DFT results

We ran DFT-PBEsol on Hf<sub>2</sub>N [I4<sub>1</sub>/amd, No. 141] and found that its computed band gap is 0.00 eV.
We ran GW (G0W0@LDA) on CdI2-type HfS<sub>2</sub> (-3% uniaxial strain along [11-20]) and found that its computed band gap is 1.79 eV. In the lab, unstrained HfS2 (P-3m1) shows a band gap of 1.9 eV.
We ran PBEsol+D3(BJ) on NaRbBi<sub>2</sub>S<sub>4</sub> [C2, No. 5] and found that its computed band gap is 1.01 eV.
We ran DFT-HSE06 on Si<sub>4</sub>GeSn<sub>3</sub> [Pmm2, No. 25] and found that its computed band gap is 0.36 eV.